Simulation summary

When YTe (Fm-3m) is measured, the band gap is 0 eV (a metal, no gap). Calculations on B1 YTe (compare: structure) with LDA yield a computed band gap in LDA of 0.00 eV.
Calculations on Th2N2Te (P-3m1) (compare: structure) with LDA yield a computed band gap in LDA of 0.63 eV.
Calculations on B2 C1 Pt2 Sm1 (#139) (compare: mixture) with LDA (remark: 4f levels left out) yield a computed band gap in LDA of 0.00 eV.